Task: estimate the HISS result for N-decorated O vacancy near the interface of amorphous Al2O3 on amorphous InGa3Zn2O8 (at a depth of 2.6 Å in amorphous InGa3Zn2O8 from interface 1) (remark: one site in one model; shallow levels aren't counted; includes a wider rearrangement of the stack).
Answer: q(E_F = E_VBM), a-InGa3Zn2O8 2 e and q(E_F = E_CBM), a-InGa3Zn2O8 -1 e